Calculated properties

Q: What does TASK give for Nb3SnS5Se3 in P3m1, no. 156?
A: The density of states within about 0.4 eV of the Fermi energy is 0.466 states/eV per atom.

Q: What does GGA-PBEsol give for Ni2Si in Pnma (-0.75% biaxial strain in the (100) plane)?
A: The density of states within about 0.4 eV of the Fermi energy is 0.404 states/eV per atom, the elastic strain energy is 1.171 meV per atom and the average in-plane stress (σxx + σyy)/2 (tensile > 0) is -2.474 GPa.

Task: estimate the r²SCAN+D3(BJ) result for TaW3SSe7 in P3m1, no. 156 (-1.5% uniaxial strain along [11-20]).
Answer: density of states within about 0.4 eV of the Fermi energy 0.198 states/eV per atom, elastic strain energy 2.793 meV per atom and uniaxial normal stress (compression negative) -2.924 GPa

Q: What does r2SCAN meta-GGA give for Au7AgCuSn3 in Imm2 (+1.2% uniaxial strain along [010])?
A: The density of states within about 0.4 eV of the Fermi energy is 0.300 states/eV per atom, the elastic strain energy is 0.345 meV per atom and the uniaxial normal stress (compression negative) is 0.481 GPa.

Q: What does DFT-LDA give for ordered CdS0.4Se0.4Te0.2 in P-1, no. 2?
A: The density of states within about 0.4 eV of the Fermi energy is 0.206 states/eV per atom.

Task: estimate the r2SCAN meta-GGA result for Sn3Cd4S3Se4 in R3m, no. 160.
Answer: density of states within about 0.4 eV of the Fermi energy 0.068 states/eV per atom

Task: estimate the r2SCAN meta-GGA result for Hf3V2Se9Te in P3m1.
Answer: density of states within about 0.4 eV of the Fermi energy 0.323 states/eV per atom, spin polarisation near the Fermi level 69.32 % and max. atomic spin moment ms 1.487 Bohr magnetons

Task: estimate the GGA-PBEsol result for intermetallic Zr8Rh2FeNi in P42_12, no. 90 (-2.25% biaxial strain in the (001) plane, other dimensions held).
Answer: density of states within about 0.4 eV of the Fermi energy 1.131 states/eV per atom, elastic strain energy 20.61 meV per atom and average in-plane stress (σxx + σyy)/2 (tensile > 0) -8.277 GPa

Q: What does mBEEF give for TiRuSi in Pnma (+2% uniaxial strain along [010]) (remark: doubtful: the average over energy may be far from the value at the Fermi level itself, and can even change the other way)?
A: The density of states within about 0.4 eV of the Fermi energy is 0.421 states/eV per atom.

Q: What does r²SCAN-L give for the gold silver indium antimonide Au3AgIn3Sb2 in C222, no. 21?
A: The density of states within about 0.4 eV of the Fermi energy is 0.350 states/eV per atom.

Q: What does DFT-LDA give for Ti6C3S2 in C2/m (-1% biaxial strain in the (100) plane)?
A: The density of states within about 0.4 eV of the Fermi energy is 0.518 states/eV per atom.

Task: estimate the GGA-PBEsol result for niobium carbide in Immm, no. 71 (on the lattice of NbB).
Answer: density of states within about 0.4 eV of the Fermi energy 0.395 states/eV per atom, shear modulus (VRH average) 209.8 GPa, isotropic Young's modulus in the Voigt–Reuss–Hill (VRH) scheme 506.9 GPa, νH 0.208, polycrystalline longitudinal sound velocity 8.572 km/s and polycrystalline transverse sound velocity 5.202 km/s
As measured, unstrained NbC (B1, Fm-3m) has a shear modulus of 188 GPa (300 K). As measured, unstrained NbC (Fm-3m) has a Young's modulus of 580 GPa and a Poisson's ratio of 0.22 (298 K).

Q: What does r2SCAN meta-GGA give for Ti6MnCo in Cmmm?
A: The density of states within about 0.4 eV of the Fermi energy is 1.146 states/eV per atom and the energy relative to the I4/mmm ordering is -4.558 meV per atom.

Q: What does GGA-PBEsol give for intermetallic LiZrCoPb in P4/nmm, no. 129?
A: The density of states within about 0.4 eV of the Fermi energy is 0.703 states/eV per atom and the energy relative to the F-43m ordering is 154.3 meV per atom.

Task: estimate the GGA-PBEsol result for Sn3CGe2 in P-4m2, no. 115 (+1.5% uniaxial strain along [001], other dimensions held).
Answer: density of states within about 0.4 eV of the Fermi energy 0.178 states/eV per atom, elastic strain energy 1.397 meV per atom and uniaxial normal stress (compression negative) 1.501 GPa

Task: estimate the vdW-DF-cx result for Ti3AlC2 in P63/mmc (+3% shear strain between [1-100] and [0001]).
Answer: density of states within about 0.4 eV of the Fermi energy 0.327 states/eV per atom

Task: estimate the vdW-DF-cx result for ordered SnS1.5Se0.25Te0.25 in P3m1, no. 156 (on the lattice of Zr4S6SeTe).
Answer: density of states within about 0.4 eV of the Fermi energy 0.171 states/eV per atom

Q: What does GGA-PBEsol give for copper germanium telluride in Cm, no. 8 (Cm order)?
A: The density of states within about 0.4 eV of the Fermi energy is 0.413 states/eV per atom and the energy relative to the Imm2 ordering is 36.10 meV per atom.

Task: estimate the r2SCAN meta-GGA result for Sc2Al3SiGe in P-1, no. 2 (P-1 order with 100% unlike pairs).
Answer: density of states within about 0.4 eV of the Fermi energy 0.288 states/eV per atom and energy relative to the Cm ordering 0.719 meV per atom

Task: estimate the GGA-PBEsol result for the vanadium iron sulfide VFe5S8 in Pm, no. 6 (-2.4% biaxial strain in the (001) plane).
Answer: density of states within about 0.4 eV of the Fermi energy 0.719 states/eV per atom, elastic strain energy 10.70 meV per atom and average in-plane stress (σxx + σyy)/2 (tensile > 0) -4.934 GPa

Task: estimate the rev-vdW-DF2 result for ordered Hf0.5Ti0.5S0.25Se1.75 in P3m1, no. 156.
Answer: density of states within about 0.4 eV of the Fermi energy 0.271 states/eV per atom

Task: estimate the r²SCAN+D3(BJ) result for the platinum titanium niobium sulfide PtTiNb2S8 in P3m1, no. 156 (at 4.5 GPa).
Answer: density of states within about 0.4 eV of the Fermi energy 0.355 states/eV per atom

Task: estimate the HSE06 hybrid DFT result for Cr2NiAu in P4/mmm.
Answer: density of states within about 0.4 eV of the Fermi energy 0.377 states/eV per atom, spin polarisation near the Fermi level -10.24 % and max. atomic spin moment ms 3.900 Bohr magnetons

Task: estimate the r2SCAN meta-GGA result for CoCrSb in Pnma.
Answer: density of states within about 0.4 eV of the Fermi energy 0.638 states/eV per atom, spin polarisation near the Fermi level -3.21 % and max. atomic spin moment ms 3.545 Bohr magnetons